Simulation summary

According to PET-MAD-S 1.6 (machine-learned potential), Ba4Ra2As3I3 (space group P-1) has an incompressibility of 23 GPa.
At the GGA-PBEsol level, BeCd2Te3 (space group P3m1) (remark: without LO-TO splitting) shows a maximum zone-center phonon frequency (no LO-TO splitting) of 471 cm⁻¹.